Computed values

| Compound | Symmetry | Functional | Remark | Net moment [μB per atom] |
|---|---|---|---|---|
| silver selenate | Fddd, #70 | HSE | - | 0.0 |
| Mn$_2$PbAs$_2$ | I4/mmm, #139 | r²SCAN | - | 0.0 |
| LaFe$_2$Ga$_6$ | P4/mmm, #123 | r²SCAN | - | 0.0 |
| vanadium oxydifluoride | Pmma, #51 | r²SCAN+U+rVV10 | - | 0.0 |
| Mn3ReN4 | P-43m | r²SCAN | the magnetic order is undecided | 0.0 |
| AuSiAs | R3m, #160 | r²SCAN+rVV10 | - | 0.0 |
| vanadium monoxide | C2/m, #12 | r²SCAN+U | - | 0.0 |
| ZrN2O5 | C2/m | r²SCAN+rVV10 | - | 0.0 |
| Na4WSe4S | P4/nmm | r²SCAN | - | 0.0 |
| VRh2 | Immm | r²SCAN | - | 0.0 |
| NiCuAg$_3$ | P$\bar{3}$, #147 | r²SCAN | the magnetic order is undecided | 0.1 |
| GaAl$_3$O$_6$ | I4$_1$/amd, #141 | r²SCAN+rVV10 | - | 0.0 |
| PtTiF$_7$ | Ccce, #68 | r²SCAN+rVV10 | - | 0.0 |
| NaCu$_2$O$_3$ | Cmmm, #65 | r²SCAN+U | - | 0.0 |
| RuIrTeO$_6$ | P2$_1$/c, #14 | r²SCAN+rVV10 | - | 0.0 |
| GeSb$_2$O$_7$ | P4$_2$/m, #84 | r²SCAN+rVV10 | - | 0.0 |
| Pr$_2$Co$_2$Al | Immm, #71 | r²SCAN | 4f moments left out | 0.5 |
| Co2Sn2Ge | P-3m1 | r²SCAN | the magnetic order is undecided | 0.4 |
| NiAl$_3$O$_4$(OH)$_4$ | P$\bar{1}$, #2 | r²SCAN+U | the magnetic order is undecided | 0.1 |
| BiSi$_2$O$_4$ | C2, #5 | r²SCAN+rVV10 | the magnetic order is undecided | 0.0 |
| Ca3LaSb3 | R3c | r²SCAN+rVV10 | - | 0.0 |
| BaSr$_3$Si$_2$ | Pmn2$_1$, #31 | r²SCAN+rVV10 | - | 0.0 |
| Bi$_2$IrO$_7$ | Pc, #7 | r²SCAN+rVV10 | - | 0.0 |
| Sr4SiSe2 | Pnma | r²SCAN | - | 0.0 |